Computed values

BaCoTaO5 (C2/c, #15), (010) slab, 9.5 Å thick film; DFT (PBEsol); surface energy σ: 1.36 J/m^2
ScCuSe2, (110) slab, about 11 Å thick, orientation given in the ordered crystal's axes, with sulfur in place of the outermost selenium; DFT-LDA; conduction band minimum below the vacuum level: 4.37 eV
perovskite YGaO3 (Pnma, #62), C_O (4-fold site), 1 in every 24 substituted; MACE-MPA-0 (machine-learned potential); energy of substitution: 7.78 eV
TiTaC (R3m, #160), Hf_Ta (site 1 of 2), 1 in every 8 substituted; r2SCAN-L (remark: doubtful: it includes the strain energy of another functional's geometry); energy of substitution: -0.22 eV